First-principles data

r2SCAN+rVV10 predicts that orthorhombic InPtTe (space group Pbca) has an atomic volume of 22.8 Å^3/atom.

r2SCAN+rVV10 gives rhombohedral Cu<sub>3</sub>ScSe<sub>3</sub> (space group R-3) an atomic volume of 18.2 Å^3/atom.

r2SCAN gives hexagonal Ga<sub>3</sub>In<sub>2</sub>O<sub>9</sub>Sm (space group P6<sub>3</sub>cm) (temperature: 300) a r2SCAN BTE lattice thermal conductivity along c at 300 K of 13.36 W/m-K.

Boltzmann equation in PBEsol gives cubic Hg<sub>2</sub>Ni<sub>3</sub>O<sub>8</sub>Te (space group P4<sub>3</sub>32) (temperature: 300) (remark: without scattering by electrons or spins) a PBEsol-BTE ⟨κ<sub>lat</sub>⟩ at 300 K of 1.10 W/m-K, a phonon thermal conductivity κ<sub>ph</sub> in the direction where it is lowest, from the Boltzmann equation with the PBEsol functional at 300 K of 1.10 W/m-K and a lattice thermal conductivity anisotropy κ<sub>max</sub>/κ<sub>min</sub> at 300 K (PBEsol, BTE) of 1.00.

r2SCAN+rVV10 gives orthorhombic HfS<sub>3</sub>SeSn<sub>2</sub> (space group Pnma) a total magnetic moment per atom of 0.00 μ_B/atom.

HSE06 gives monoclinic Mo<sub>2</sub>N<sub>4</sub>Zr (space group Cc) a theoretical band gap E<sub>g</sub> of 1.34 eV.

r2SCAN predicts that olivine Fe<sub>2</sub>GeS<sub>4</sub> has a maximum atomic magnetic moment μ<sub>max</sub> of 3.39 Bohr magnetons, a J<sub>s</sub> of 0.00 T and an energetic preference for ferromagnetism over the lowest-lying alternative ordering of -84 meV per magnetic atom. Experiment gives Fe2GeS4 (phase not stated) an ordered moment of 3.6 μB (for Fe, 4.2 K, Fe II site).

r2SCAN+rVV10 predicts that cubic Al<sub>4</sub>As<sub>3</sub>Sb (space group P-43m) has a ΔH<sub>f</sub> of -0.48 eV atom⁻¹.

r2SCAN+U gives trigonal CsCu<sub>3</sub>O<sub>2</sub> (space group P-3m1) (temperature: 300) a lattice thermal conductivity along the most conductive direction at 300 K (BTE, r2SCAN+U) of 1.60 W/m-K, an orientation-averaged κ<sub>ph</sub> at 300 K with all elements monoisotopic (Boltzmann transport, r2SCAN with a Hubbard U correction) of 1.24 W/m-K, a Γ<sub>4ph</sub>/Γ<sub>total</sub> of heat-carrying phonons at 300 K (r2SCAN+U, BTE) of 20.5 %, a thermal-conductivity-weighted median phonon mean free path Λ<sub>50</sub> at 300 K (Boltzmann transport, r2SCAN with Hubbard U) of 3.1 nm, a BTE-calculated LTC along the a axis at 300 K using r2SCAN+U of 1.60 W/m-K and a lattice thermal conductivity along the b axis at 300 K (BTE, r2SCAN+U) of 1.60 W/m-K.

r2SCAN+rVV10 predicts that the (110) surface of TaSbO4 (space group Pna21) has a specific surface energy of 1.07 J m⁻².

r2SCAN predicts that the orthorhombic BCuS<sub>2</sub>(010) surface (space group Pca2<sub>1</sub>) has a specific surface energy of 0.27 J m⁻².

r2SCAN gives the orthorhombic Ca<sub>2</sub>Si(011) surface a specific surface energy of 0.80 J m⁻².

optB86b-vdW gives ScRuNOF6 (space group Ima2) a theoretical band gap E<sub>g</sub> of 1.86 eV.

r2SCAN gives monoclinic CeO<sub>4</sub>Ta (space group P2<sub>1</sub>/c) (remark: the magnetic order is undecided) a maximum atomic magnetic moment μ<sub>max</sub> of 0.93 Bohr magnetons, a J<sub>s</sub> of 0.15 T and an energetic preference for ferromagnetism over the lowest-lying alternative ordering of 0.0 meV per magnetic atom.

r2SCAN predicts that cubic NiS (space group Fm-3m) has a ΔH<sub>f</sub> of -0.41 eV atom⁻¹. In the lab, NiS (millerite, R3m) shows a formation enthalpy of -82 kJ/mol, or -0.425 eV/atom (298.15 K).

r2SCAN predicts that the marcasite FeS<sub>2</sub>(101) surface (space group Pnnm) (spin-unpolarized) has a specific surface energy of 0.99 J m⁻².